Simulation summary

cubic Mo (Im-3m), S on Mo's site at the ⟨100⟩ edge dislocation, dislocation with b = ⟨100⟩ lying along ⟨011⟩ in the (011) slip plane, defect–image distance 8.9 Å along the line by PBEsol -> bulk value of the shortest S bond length 2.58 Å, q_Löwdin(S), bulk -0.06 e